Computed values

According to DFT-HSE06, tetragonal Al<sub>4</sub>ScP<sub>5</sub> (I-4, #82) (fixed ScAl<sub>4</sub>As<sub>5</sub> cell) (remark: without LO-TO splitting) has a highest Γ-point phonon frequency of 370 1/cm.